Zr5As2Te4 (#166); r²SCAN+rVV10; lattice strain on going from bulk to free-standing monolayer: 0.0 %; stacking period per layer in the parent crystal: 20.60 Å; shortest interlayer contact distance d_min: 3.96 Å
Zn3BeS4 (I-42m), (102) surface, ending in S over Zn3BeS2; r2SCAN; mean tensile surface stress (τ11 + τ22)/2: 0.2 N/m
CuAl0.125In0.875S2 (I-42d), random alloy; r2SCAN; ⟨dNN(Al–S)⟩: 2.29 Å; ⟨dNN(In–S)⟩: 2.49 Å
In7AlAs8 (F-43m), Ce on In's site, site 4a at 0 0 0, in the growth that favours it most; r²SCAN+rVV10 with HSE06 band edges; defect formation energy at mid-gap: 2.17 eV
TiPdGe (#189), (10-10) facet, terminated by a half layer of Pd over Ge; r2SCAN; vacuum work function: 4.4 eV
PdHfF6 (#225), (100) facet, terminated by F over PdHfF4, from the bulk band edges; r2SCAN; valence band maximum below the vacuum level: 8.6 eV
CdZn4Se5 (R3m), Se vacancy, site 3a at 0 0 0.64; HSE06; E(2+/0) - E_VBM: 0.40 eV; E_CBM - E(2+/0): 1.50 eV
Ag2MgFeF7 (#74), (110) facet, terminated by a half layer of F over F and F; r²SCAN+U; γ_avg: 0.63 J/m^2; offset of occupied surface levels above the VB edge: 0.37 eV; offset of the empty surface band minimum below the bulk CBM: 0.38 eV; directionally averaged mean tensile surface stress f: 1.0 N/m
Ru2CrGe (#225), (111) facet, terminated by a half layer of Ge over Ru, from the bulk band edges; r2SCAN; EA: 4.0 eV
TiAlGa (Ga fraction 0.75) (#123), random alloy; r2SCAN; mixing enthalpy ΔH_mix: -1.0 meV per atom; regular-solution coefficient of the mixing energy: -0.011 eV per shared site; net spin moment ms: 0.00 μ_B/atom; ρ: 5.70 g/cm³; V/V_Vegard − 1: -0.1 %
Bi2ZnZrO6 (R3), Al on Zn's site; r²SCAN with HSE06 band edges; 0–0 transition energy for hole capture starting from charge state 0: 3.32 eV; Franck–Condon shift for hole capture at charge 0: 1.55 eV; mean phonon energy Eph for capture of a hole by the 0 charge state: 30 meV; HR factor S, lower limit (h⁺ capture, charge state 0): 51.5; classical hole capture barrier from the configuration coordinate diagram (initial charge 0): 0.51 eV; luminescence band maximum for radiative capture of a hole by the defect with charge 0: 1.77 eV
Ca6SnO8 (#225), Sn self-interstitial, under the most favorable growth conditions for the defect; r²SCAN with HSE06 band edges; defect formation energy at mid-gap: 0.45 eV